Simulation summary

We ran DFT-PBE on a sheet of ordered W0.5Mo0.5Se2 (ε_biax = +4% in plane) and found that its IP is 5.28 eV.